Within PBE, rhombohedral Zn2CdS3 (R3) is found to have an a of 6.862 angstrom and a lattice parameter c of 19.50 angstrom.
The (010) surface of monoclinic HfO2 (P21/c) (10.4 Å film) was studied in RPBE, where its calculated bandgap equals 1.68 eV. When bulk HfO2 (monoclinic, P21/c) is measured, the band gap is 5.7 eV.
Within WC, orthorhombic GeSi5 (Imm2) (remark: doubtful: it includes the strain energy of another functional's geometry) is found to have a formation energy of 0.01 eV per atom.
trigonal ScGa2InN4 (P3m1) was studied in PBEsol, where its V/N equals 13.1 Å³/atom.
Within PBE, a (010) film of Pt2GeSi (about 12 Å thick (on the ordered crystal's own axes), with Sn for the outermost Ge) is found to have a density of states N(E) averaged over approximately EF ± 0.2 eV of 0.410 states/eV per atom.
monoclinic Zr2HfS6 (C2/m) was studied in PBE+D3(BJ), where its formation energy equals -1.69 eV per atom.
The (010) surface of GeSiO4 (P21/c) (8.6 Å film) was studied in PBE, where its electron affinity (EA) equals 5.60 eV.
Within HSE06@PBE, Lu2In3N5 (Immm) is found to have a calculated bandgap of 1.18 eV.
monoclinic NiW2TiGe8 (Pm) was studied in vdW-DF, where its formation energy equals 0.14 eV per atom.
The (110) surface of zinc-blende MgSe (F-43m) (6.3 Å film) was studied in PBE+D3(BJ)+SOC, where its ionization potential (IP) equals 5.90 eV.
Within r2SCAN, B2NP (P3m1) is found to have a calculated direct band gap of 1.082 eV.
Within r2SCAN, orthorhombic MoWN2 (Imm2) (remark: doubtful: it includes the strain energy of another functional's geometry) is found to have a formation energy of -0.30 eV per atom.
The (100) surface of LaNi2Ge2 (I4/mmm) (6.2 Å film) was studied in PBEsol, where its mean nearest-neighbor separation equals 2.456 angstrom, its film thickness t from the outermost nuclear positions equals 4.295 angstrom and its shortest interatomic contact equals 2.251 angstrom.
The (010) surface of Pb4SnS5 (Immm) (11.6 Å film) was studied in r2SCAN, where its ionization potential (IP) equals 4.41 eV.
rhombohedral CdCs2S2O6 (R-3m) was studied in PBEsol, where its V/N equals 17.4 Å³/atom.
Within PET-OMat-S (machine-learned potential), Ce incorporated on the Si sublattice (site 1 of 4) in monoclinic GeSi2N4 (Pm) (1 in 12) is found to have an energy of substitution of 1.56 eV.